- Hg7In32IrSe24 (space group P1), (100) slab: r²SCAN+rVV10 surface energy per unit area 0.41 J m-2
- spinel Ni2GeO4: HSE06 (on a learned potential's structures, which DFT didn't relax again where its forces were small, with any size correction from that potential's own relaxations, and in HSE06's lattice) copper interstitial migration energy along the most favorable pathway (HSE06) 0.216 eV
- Ta2N (space group P-31m), (21-31) slab: r²SCAN+rVV10 surface energy per unit area 3.16 J m-2
- Cu2CdGeTe4 (space group I-42m), interstitial Ga: the study of a defect (r²SCAN+rVV10, against HSE06's band edges) defect formation energy at mid-gap under the most favorable growth conditions 2.00 eV, energy to form the interstitial from its elemental reservoir at a mid-gap Fermi level 1.13 eV
- Ba8Cr7SbF40 (space group P1): r²SCAN+U (remark: the magnetic order is undecided) maximum local moment m_max 2.38 Bohr magnetons, saturation magnetization 0.04 T, ferromagnetic stabilization energy relative to the lowest competing magnetic order -1 meV per magnetic atom
- CaAu4Cd2 (space group I4/mmm), (110) slab: the study of adsorption in HSE06 (starting from r²SCAN's structures) E_ads of OH (HSE06) 0.00 eV, ΔE_O* (HSE06) 1.47 eV, ΔE_ads(O) − ΔE_ads(OH) (HSE06) 1.47 eV
- cinnabar-type HgSe (space group P3221), gap: HSE06, wavelength: 589, thickness: 500: r²SCAN with spin-orbit coupling, by independent particles and with the shift to HSE06's gap, where absorption reaches 1 per μm absorption onset (α = 1 μm⁻¹) with SOC 1.63 eV
- Pd5Sn3 (space group Cmmm): r²SCAN, for its lowest face E_surf 0.88 J m-2, WF 4.38 eV
- CaTi2SnO6 (space group Amm2), (031) slab: r2SCAN meta-GGA surface energy per unit area 1.04 J m-2
- Hf2Ni2Pd (space group P4/mbm): r2SCAN meta-GGA net spin moment 0.00 μB/atom
- GaVO4 (space group I-4): r2SCAN meta-GGA theoretical band gap 3.74 eV
- CsCl-type FeAl, spin polarization neglected: r2SCAN meta-GGA formation enthalpy -0.07 eV/atom; vs expt.: FeAl (B2, Pm-3m): formation enthalpy = -50 kJ/mol
- L12 TiCo3 (space group Pm-3m), (111) slab: RPBE DFT (RPBE) adsorption energy for H* -0.67 eV, DFT-RPBE OH adsorption energy -0.84 eV, H adsorption energy minus OH adsorption energy (RPBE) 0.17 eV
- ZnBeGe2N4 (space group I-4): HSE06 hybrid DFT theoretical direct band gap 3.83 eV, theoretical energy gap including spin-orbit interaction 3.82 eV
- Sr3Ga2N4 (space group Pnna), gap: HSE06, wavelength: 589, thickness: 500: r²SCAN with independent particles and HSE06's gap, at 589 nm real part of the refractive index at 589 nm (provided the direct gap exceeds the photon energy) 2.41, birefringence at 589 nm (if below the direct band gap) 0.081
- Ga2GeTe (space group I-42d): HSE06 hybrid DFT theoretical direct band gap 1.03 eV
- CaMn(CO3)2 (space group R-3): r2SCAN meta-GGA net spin moment 0.00 μB/atom
- orthorhombic CaTiO3, (001) slab: r2SCAN meta-GGA surface energy per unit area 1.13 J m-2
- Al12Si (space group Im-3), (310) surface: r2SCAN meta-GGA Ead of Cl using r²SCAN -1.607 eV
- KZn4As2P (space group P4/mmm): HSE06 hybrid DFT theoretical direct band gap 0.71 eV
- ZrSi53 (space group F-43m): HSE06 hybrid DFT mass density 2.38 g/cm^3, formation energy with respect to competing phases 87 meV/atom
- tetragonal BaWO4: the study of doping limits (r²SCAN, against HSE06's band edges) n-type doping limit below the CBM 0.869 eV, p-type pinning level E_pin − E_VBM 1.36 eV
- Hf36NiSi17C18 (space group Amm2), no spin: r2SCAN meta-GGA V/N 15.5 A^3/atom
- CaVSiO5 (space group C2/c): HSE06 hybrid DFT theoretical band gap 2.44 eV